Calculated properties

With r2SCAN+D3(BJ), we obtain for monoclinic SnIrSe4 [C2/m, no. 12] (+1.6% biaxial strain in the (100) plane) a lowest q = 0 optical phonon frequency ν_opt (minus sign if imaginary) of 65.78 cm⁻¹.